Rb2GaNpCl6 [P-1]
functional: r2SCAN+rVV10
effective mass m$_n$* for electrons 15° away from [101]: 47 mₑ

AgCuBr$_4$ [C2/c]
functional: r2SCAN+U+rVV10
net magnetic moment μ: 0.00 μB/atom